Simulation summary

When the tetragonal Fe5SiB2(001) surface (I4/mcm) (top layer Si, then 2 Fe) is calculated with r2SCAN, the work function is 4.87 eV.
We ran r2SCAN on the tetragonal Ti2Si(100) surface (I4/mcm) (top layer half a layer of Si, then Ti) and found that its work function is 4.09 eV.
When the (103) surface of Ni2O(PO4) (I41/amd) (ending in O over O, Ni and O) is calculated with r2SCAN, the work function is 6.98 eV.
We ran r2SCAN on the cubic BiNiSe(110) surface (P213) (top layer BiNiSe, then Ni) and found that its work function is 4.75 eV.
We ran r2SCAN on the (10-11) surface of C40 TaSi2 (P6422) (ending in half a plane of Si over Si) and found that its work function is 4.66 eV. In the lab, TaSi2 (P6222) shows a work function of 4.71 eV (298 K).
When the rhombohedral Sc2AsSe(0001) surface (R-3m) (top layer half a layer of Se, then Sc) is calculated with r2SCAN, the work function is 4.42 eV.
We ran r2SCAN on the tetragonal Pd5AlSi(101) surface (P4/mmm) (top layer half a layer of Pd, then Pd and Pd) and found that its work function is 4.46 eV.
We ran r2SCAN on the hexagonal ZrOsAs(10-10) surface (P-62m) (top layer As, then Zr) and found that its work function is 3.98 eV.
We ran r2SCAN on the orthorhombic YPdSi(001) surface (Pmmn) (top layer Pd, then Si and Y) and found that its work function is 4.19 eV.
We ran r2SCAN on the tetragonal Mo3B2(110) surface (P4/mbm) (top layer half a layer of B, then Mo) and found that its work function is 4.84 eV.
We ran r2SCAN on the (111) surface of Heusler Ru2MnSi (Fm-3m) (ending in half a plane of Si over Ru) and found that its work function is 4.72 eV.
We ran r2SCAN on the (10-12) surface of CaCuSb (P63/mmc) (ending in CuSb over 2 Ca) and found that its work function is 3.46 eV.
We ran r2SCAN on the triclinic Ba9Nb10O30(100) surface (P-1) (top layer half a layer of O, then Ba2Nb2O2, 4 O, Ba2Nb2O2, 4 O and BaNb2O2) and found that its work function is 2.59 eV.
We ran r2SCAN+rVV10 on the tetragonal La4SnBi2(001) surface (I-42d) (top layer half a layer of La, then Sn) and found that its work function is 2.78 eV.
We ran r2SCAN on the monoclinic Y2Rh2In3(001) surface (C2/m) (top layer In, then In) and found that its work function is 4.29 eV.
We ran r2SCAN+rVV10 on the monoclinic Sc4AsTe4(101) surface (C2/m) (top layer Sc4AsTe4, then Sc4AsTe4) and found that its work function is 4.12 eV.
We ran r2SCAN on the (01-12) surface of Ca3Ni7B2 (R-3m) (ending in half a plane of Ni over CaNi) and found that its work function is 3.29 eV.
When the tetragonal TmPt2Si2(001) surface (I4/mmm) (top layer Si, then 2 Pt) is calculated with r2SCAN, the work function is 4.58 eV.
We ran r2SCAN on the hexagonal FeCoAs(11-21) surface (P-62m) (top layer 2 As, then 2 Fe) and found that its work function is 4.86 eV.
When the (100) surface of Ca5Ag4Zn (P4/mmm) (ending in AgZn (out of Ag4Zn) over 5 Ca) is calculated with r2SCAN, the work function is 3.55 eV.
When the tetragonal Ti6In2N(101) surface (I4/mmm) (top layer Ti, then Ti2In) is calculated with r2SCAN, the work function is 4.18 eV.
When the monoclinic Co3In2O8(110) surface (C2/m) (top layer O, then O and In) is calculated with r2SCAN, the work function is 5.41 eV.
When the tetragonal HoRh2Ge2(001) surface (I4/mmm) (top layer half a layer of Ho, then Ge) is calculated with r2SCAN, the work function is 2.77 eV.
When the cubic Hf4N(111) surface (Pm-3m) (top layer 4 Hf, then N) is calculated with r2SCAN, the work function is 4.51 eV.